First-principles data

Task: estimate the PBE0-D3(BJ)//ωB97X-D3(BJ) result for gaseous NO3 (name: the neutral radical of the nitrato ligand) (remark: not checked against measurements).
Answer: vertical ionization energy 13.00 eV, AIE (cation is a loosely bound fragment complex) 11.69 eV, EA_vert 3.50 eV and VDE of the anion 3.95 eV

Task: estimate the ωB97M-V//r2SCAN+rVV10 result for the reaction RuCp2 → Ru(C5H5)* + C5H5* (RuCp2 = bis(cyclopentadienyl)ruthenium) on amorphous Al₂O₃ with 7.2 OH/nm² (A = 1.11 nm² per cell) (remark: r2SCAN+rVV10 missed its lab check on barriers; a higher saddle may lie on the way; one patch of a glass that a learned potential made; the saddle covers only part of the step; the saddle may be that of another motion; the slab has a lower form).
Answer: activation energy Ea referenced to the adsorbed state 3.58 eV and ΔE‡ relative to the separated reactants 2.62 eV

Q: What does r2SCAN+rVV10//rev-vdW-DF2 give for the reaction Mo(Cp)* → Mo* + (Cp)* on Si-terminated tetragonal MoSi2(112) (remark: the same calculation in rev-vdW-DF2 missed its lab check; a much lower path may exist)?
A: The energy barrier for the surface reaction from the adsorbed initial state is 3.18 eV.

Q: What does PBEsol on r2SCAN+rVV10 geometries give for a shorted capacitor of tetragonal (P4mm) PbTiO3 (001) between Cr(001) electrodes (17 cation planes thick, ending in TiO2, bcc Cr strained to fit the film, abrupt single-domain model) (remark: the same calculation in r2SCAN+rVV10 missed its lab check; carriers spilled into the film in r2SCAN+rVV10, so barriers and fields reflect a pinned band edge, not the interface; includes any change in the interface's bonding)?
A: The change in electron barrier height on polarisation reversal (pointing away from the electrode minus towards it) is 0.45 eV.

Q: What does r2SCAN give for tetragonal (P42/nmc) ZrO2 with Al on 12.5% of the cation sites and W on 6.25% of the cation sites (stress-free, one quasi-random Zr26Al4W2O64 cell) (remark: the same calculation in r2SCAN+rVV10 missed its lab check; the tetragonal cell is distorted, and is tetragonal only on average)?
A: The tr(ε^S)/3 (static, relative) is 33.6, the lowest principal clamped static permittivity ε^S is 19.2, the second-largest principal static permittivity at constant strain is 31.0 and the ε_max^S (static, largest principal value) is 50.4.

Task: estimate the HSE06 on r2SCAN geometries result for an O atom (bonded to 1 In, 1 Ga and 1 Zn; 3.49 Å from the defect) at an O vacancy (charge +2; the missing O was bonded to 3 In; nearest metals In at 2.1 Å, In at 2.2 Å, In at 2.2 Å, Zn at 3.0 Å and In at 3.2 Å) in InGaZnO₄ in the amorphous state (remark: such values missed their lab check; a learned potential made the glass).
Answer: NQCC C_Q for ¹⁷O 5.36 MHz

Task: estimate the r2SCAN+rVV10 result for Si(100)-p(2×2) + 6.8 HCl/nm², adsorbed on the bare buckled-dimer surface (surface area of 1.18 nm² per cell) (remark: a rebuilt layer, which a real surface needn't reach).
Answer: mean Bader charge of added Cl bonded to 1 Si -0.76 e and mean Cl-Si bond distance for added Cl coordinated to 1 Si 2.051 Å

Q: What does PBEsol ΔSCF on r2SCAN+rVV10 geometries give for a Hf atom (in C9H24HfN3; bonded to 3 N, and to 2 Ge of the surface) of the adsorbed product of the step Hf(NEtMe)4 → Hf(NEtMe)3* + NEtMe* on unpassivated germanium (100) in the p(2×2) tilted-dimer structure (at a coverage of 0.78/nm²) (remark: its lab check passed, but had no case like this; its calibration, in a metal, may not carry over; the product may have lower forms; less sure, as electrons probably drifted into a level that the hole pulls down; less sure for a transition metal in a compound)?
A: The Hf 4f7/2 XPS peak position on a binding-energy scale zeroed at the adsorbate-free surface's vacuum level and calibrated with one measured line is 20.35 eV.